DFT results

Q: What does transition-state theory on rev-vdW-DF2//r2SCAN+rVV10 give for the reaction O-Si(OEt)3* → O-SiH(OEt)2* + MeCH=O (β-hydride elimination; following O-H* + Si(OEt)4 → O-Si(OEt)3* + EtOH; the grafted Si is bonded to one O of the surface) on SiO2(101) surface (α-cristobalite) bearing 4.9 OH/nm² as single silanols (1.63 nm² cell) (remark: not checked against measurements)?
A: The base-10 logarithm of the barrier-crossing rate constant in s⁻¹ at 100 °C is -26.6, the base-10 logarithm of the barrier-crossing rate constant in s⁻¹ at 200 °C is -18.2, the base-10 logarithm of the barrier-crossing rate constant in s⁻¹ at 300 °C is -12.7 and the base-10 logarithm of the barrier-crossing rate constant in s⁻¹ at 400 °C is -8.9.

Q: What does transition-state theory on ωB97M-V//r2SCAN+rVV10 give for the ligand transfer F* + NbCl5 → Cl* + NbFCl4, which hands Cl to a top Zn atom (originally bonded to 5 F) on (110)-oriented ZnF2 surface (1.65 nm² cell) (remark: r2SCAN+rVV10 missed its lab check on barriers; a higher saddle may lie on the way; a lower path may exist; the products lie above the transition state; the saddle may be that of another motion)?
A: The log10 k (k in s⁻¹) at 150 °C, starting from the adsorbed state is 5.6, the log10 k (k in s⁻¹) at 250 °C, starting from the adsorbed state is 7.0 and the log10 k (k in s⁻¹) at 350 °C, starting from the adsorbed state is 7.9.

Task: estimate the transition-state theory on r2SCAN+rVV10 result for the reaction SiCl3* → SiCl2* + Cl* (further dissociation; following Si2Cl6 → SiCl3* + SiCl3*; the grafted Si is bonded to one Ge of the surface; SiCl3 = trichlorosilyl) on bare Ge(100) with asymmetric dimers in a p(2×2) arrangement (1.28 nm² cell) (remark: not checked against measurements; the saddle may be that of another motion).
Answer: base-10 logarithm of the barrier-crossing rate constant in s⁻¹ at 100 °C -1.8, base-10 logarithm of the barrier-crossing rate constant in s⁻¹ at 200 °C 1.5, base-10 logarithm of the barrier-crossing rate constant in s⁻¹ at 300 °C 3.5 and base-10 logarithm of the barrier-crossing rate constant in s⁻¹ at 400 °C 5.0

Task: estimate the transition-state theory on rev-vdW-DF2//r2SCAN+rVV10 result for the reaction N-SiH2(SiH3)* + NH3 → N-SiH2(NH2)* + SiH4 (co-reactant's ligand exchange; following N-H* + Si3H8 → N-SiH2(SiH3)* + SiH4; the grafted Si is bonded to one NH of the surface) on β-Si3N4(0001) with 6.0 NH2 and 6.0 NH per nm² (1.50 nm² cell) (remark: r2SCAN+rVV10 missed its lab check on barriers).
Answer: log10 k for the surface reaction of the adsorbed reactant (k in s⁻¹, 300 °C) 1.9 and log10 k for the surface reaction of the adsorbed reactant (k in s⁻¹, 400 °C) 3.3

Task: estimate the transition-state theory on rev-vdW-DF2//r2SCAN+rVV10 result for the reaction O-H* + O-Zr(NEtMe)3* → (O)2Zr(NEtMe)2* + HNEtMe (later ligand exchange; following O-H* + Zr(NEtMe)4 → O-Zr(NEtMe)3* + HNEtMe; the grafted Zr is bonded to one O and one OH of the surface) on hydroxyl-terminated hexagonal La2O3(0001) with a surface OH density of 10.0 nm⁻² (1.20 nm² cell) (remark: r2SCAN+rVV10 missed its lab check on barriers).
Answer: base-10 logarithm of the barrier-crossing rate constant in s⁻¹ at 100 °C 10.2, base-10 logarithm of the barrier-crossing rate constant in s⁻¹ at 200 °C 10.8, base-10 logarithm of the barrier-crossing rate constant in s⁻¹ at 300 °C 11.2 and base-10 logarithm of the barrier-crossing rate constant in s⁻¹ at 400 °C 11.4

Q: What does transition-state theory on HSE06-D3(BJ)//r2SCAN+rVV10 with a ωB97M-V cluster correction give for the reaction Si-H* + InCl3 → Si-InCl2* + HCl (ligand exchange on a hydrogen-ended surface) on hydrogen-passivated Si(100)-2×1 surface with one H bonded to each dimer Si atom (1.18 nm² cell) (remark: not checked against measurements; a higher saddle may lie on the way; other bonds change too)?
A: The log10 k for the surface reaction of the adsorbed reactant (k in s⁻¹, 300 °C) is 1.7 and the log10 k for the surface reaction of the adsorbed reactant (k in s⁻¹, 400 °C) is 3.4.

Task: estimate the transition-state theory on HSE06-D3(BJ)//r2SCAN+rVV10 result for the reaction OH* + H2S → SH* + H2O (surface group's replacement) on hydroxylated rutile SnO2 (110) surface with terminal and bridging OH densities of 4.7 and 4.7 nm⁻² respectively (1.29 nm² cell) (remark: not checked against measurements; sensitive to the slab's thickness).
Answer: log10 k (s⁻¹) for barrier crossing from the adsorbed state, 300 °C 1.1 and log10 k (s⁻¹) for barrier crossing from the adsorbed state, 400 °C 2.7

Task: estimate the transition-state theory on RPBE//r2SCAN+rVV10 result for the reaction NMe2* → NMe* + CH3* (ligand's decomposition on a metal; following HNMe2 → NMe2* + H) on clean W(110) (1.13 nm² cell) (remark: not checked against measurements).
Answer: base-10 logarithm of the barrier-crossing rate constant in s⁻¹ at 100 °C -3.7, base-10 logarithm of the barrier-crossing rate constant in s⁻¹ at 200 °C -0.1, base-10 logarithm of the barrier-crossing rate constant in s⁻¹ at 300 °C 2.3 and base-10 logarithm of the barrier-crossing rate constant in s⁻¹ at 400 °C 3.9

Task: estimate the transition-state theory on rev-vdW-DF2//r2SCAN+rVV10 result for the reaction C5H5* + H* → CpH (ligand's removal by adsorbed hydrogen; following CpH → C5H5* + H*) on clean Pt(111) (1.07 nm² cell) (remark: not checked against measurements; its electronic state is in doubt; the products lie above the transition state).
Answer: base-10 logarithm of the barrier-crossing rate constant in s⁻¹ at 100 °C 2.3, base-10 logarithm of the barrier-crossing rate constant in s⁻¹ at 200 °C 4.6, base-10 logarithm of the barrier-crossing rate constant in s⁻¹ at 300 °C 6.1 and base-10 logarithm of the barrier-crossing rate constant in s⁻¹ at 400 °C 7.1

Task: estimate the transition-state theory on RPBE//r2SCAN+rVV10 result for the reaction Ga(CH3)2* + H* → GaCH3* + CH4(g) (elimination from an adsorbed fragment; the group's CH3 leaves with the other site's H) at the two atoms of one dimer (Ge-Ga(CH3)2 and Ge-H) on otherwise hydrogen-terminated Si(001)-2×1 surface (2.36 nm² cell) (remark: not checked against measurements).
Answer: common logarithm of the barrier-crossing rate coefficient in s⁻¹ at 400 °C -0.8, common logarithm of the barrier-crossing rate coefficient in s⁻¹ at 600 °C 2.3, common logarithm of the barrier-crossing rate coefficient in s⁻¹ at 800 °C 4.2 and common logarithm of the barrier-crossing rate coefficient in s⁻¹ at 1000 °C 5.5

Q: What does transition-state theory on r2SCAN+rVV10 give for the ligand transfer F* + Al(CH3)3 → CH3* + AlF(CH3)2, which hands CH3 to a top Hf atom (originally bonded to 6 F) on amorphous-phase HfOF2 (1.39 nm² cell) (remark: this method missed its lab check on barriers; a higher saddle may lie on the way; one site of one small amorphous model; the barrier may be largely the molecule's release from another site; the products lie above the transition state)?
A: The log10 k (k in s⁻¹) at 150 °C, starting from the adsorbed state is 6.7, the log10 k (k in s⁻¹) at 250 °C, starting from the adsorbed state is 7.8 and the log10 k (k in s⁻¹) at 350 °C, starting from the adsorbed state is 8.5.

Task: estimate the transition-state theory on rev-vdW-DF2//r2SCAN+rVV10 result for the ligand transfer Cl* + Hdmae → dmae* + HCl (dmae = 2-dimethylaminoethoxide), which hands dmae to a top Mg atom (originally bonded to 5 Cl) on (10-14)-oriented MgCl2 surface (1.56 nm² cell) (remark: r2SCAN+rVV10 missed its lab check on barriers; a lower path may exist).
Answer: log10 k (k in s⁻¹) at 150 °C, starting from the adsorbed state -0.2, log10 k (k in s⁻¹) at 250 °C, starting from the adsorbed state 2.3 and log10 k (k in s⁻¹) at 350 °C, starting from the adsorbed state 3.9

Task: estimate the transition-state theory on RPBE//r2SCAN+rVV10 result for the reaction C (second layer) + Si (top layer) → C (top layer) + Si (second layer) (direct exchange between the top two layers; the two bonded atoms swap places directly, with no adatom or vacancy to help) on 2×1-reconstructed clean Si(001) (2.36 nm² cell) (remark: not checked against measurements; a bare dimer is flat rather than buckled in some state; a structure isn't fully relaxed; its electronic state is in doubt; the reference surface relaxed to a lower form).
Answer: base-10 logarithm of the barrier-crossing rate constant in s⁻¹ at 400 °C -0.6, base-10 logarithm of the barrier-crossing rate constant in s⁻¹ at 600 °C 2.6, base-10 logarithm of the barrier-crossing rate constant in s⁻¹ at 800 °C 4.6 and base-10 logarithm of the barrier-crossing rate constant in s⁻¹ at 1000 °C 6.0

Task: estimate the transition-state theory on rev-vdW-DF2//r2SCAN+rVV10 result for the reaction O-H* + HfCp(NMe2)3 → O-Hf(C5H5)(NMe2)2* + HNMe2 (first ligand exchange) on amorphous InGaZnO4 with 6.9 OH per nm² (1.16 nm² cell) (remark: r2SCAN+rVV10 missed its lab check on barriers; a barrierless path may exist; a higher saddle may lie on the way; one patch of a glass that a learned potential made).
Answer: log10 k for the surface reaction of the adsorbed reactant (k in s⁻¹, 100 °C) -3.8, log10 k for the surface reaction of the adsorbed reactant (k in s⁻¹, 200 °C) -0.6, log10 k for the surface reaction of the adsorbed reactant (k in s⁻¹, 300 °C) 1.4 and log10 k for the surface reaction of the adsorbed reactant (k in s⁻¹, 400 °C) 2.8

Q: What does transition-state theory on RPBE//r2SCAN+rVV10 give for the reaction Cl* + H* → HCl(g) (recombinative desorption) at facing atoms of two dimer rows (Ge-Cl and Sn-H) on otherwise H-passivated Ge(001)-2×1 surface (2.56 nm² cell) (remark: r2SCAN+rVV10 missed its lab check on barriers)?
A: The base-10 logarithm of the barrier-crossing rate constant in s⁻¹ at 300 °C is -1.9, the base-10 logarithm of the barrier-crossing rate constant in s⁻¹ at 400 °C is 0.4 and the base-10 logarithm of the barrier-crossing rate constant in s⁻¹ at 500 °C is 2.1.

Task: estimate the transition-state theory on RPBE//r2SCAN+rVV10 result for the reaction Te(C2H5)2(g) → TeC2H5* + C2H5* (dissociative adsorption; TeC2H5 goes to the As atom and C2H5 to the Al atom) at two bonded surface atoms (bare Al and bare As) on pristine AlAs(110) (1.36 nm² cell) (remark: r2SCAN+rVV10 missed its lab check on barriers).
Answer: log10 k for the surface reaction of the adsorbed reactant (k in s⁻¹, 400 °C) 2.0, log10 k for the surface reaction of the adsorbed reactant (k in s⁻¹, 550 °C) 4.1 and log10 k for the surface reaction of the adsorbed reactant (k in s⁻¹, 700 °C) 5.6